Calculated properties

Calculations on ZrSiC2 (P3m1) with LDA yield a harmonic mean of the directional hole effective masses of 1.157 m₀.

Calculations on La3Ga2Al2Cl (Cm) with GGA-PBEsol yield a calculated energy gap of 0.00 eV.

With PET-OMat-S (machine-learned potential), we obtain for monoclinic ordered Co2Ti0.5Zr0.5Si2 (C2/m) a formation energy from the elements of -0.71 eV atom⁻¹.

Calculations on 3R-MoSSe (R3m) (+3% uniaxial strain along [11-20]) with GFN1-xTB (tight binding) yield a mean atomic volume of 19.0 Å^3/atom.

Calculations on HfCoNiSi2 (I-4m2) with GGA-PBEsol yield an average DOS within approximately ±0.2 eV of the Fermi level of 0.693 states/eV per atom, an electron spin polarization in an energy window around EF of 5.27 % and a largest atomic spin magnetic moment of 0.286 Bohr magnetons.

With WC, we obtain for Mn5Si3-type pentaniobium trisilicide (remark: doubtful: the average over energy may be far from the value at the Fermi level itself, and can even change the other way) an average DOS within approximately ±0.4 eV of the Fermi level of 0.706 states/eV per atom.

Calculations on orthorhombic CaO3 (Pmm2) with r²SCAN yield an average DOS within approximately ±0.2 eV of the Fermi level of 0.196 states/eV per atom and a mean Fermi velocity ⟨vF⟩ of 8.159 10⁵ m/s.

Calculations on monoclinic PbGe5 (C2/m) (+3% axial strain in the [100] direction) with GGA-PBE yield an average DOS within approximately ±0.4 eV of the Fermi level of 0.231 states/eV per atom and a σ_uniaxial (tensile > 0) of 2.031 GPa.

With r²SCAN, we obtain for monoclinic ordered Hf0.4Zr0.6O2 (C2/m) (remark: doubtful) a harmonic mean of the directional hole effective masses of 0.711 m₀.

With PET-OMAD-S+D3(BJ) (machine-learned potential), we obtain for trigonal ZrSn3S4Se4 (P-3m1) (remark: without LO-TO splitting) a highest optical phonon frequency at Γ of 331 cm⁻¹.

With PBE0, we obtain for orthorhombic ordered HgS0.25Te0.75 (Pmm2) a calculated energy gap of 0.62 eV.

Calculations on BiFeO3 (R3m) (at 16 GPa) with GGA-PBEsol yield a volume change of -10.10 %.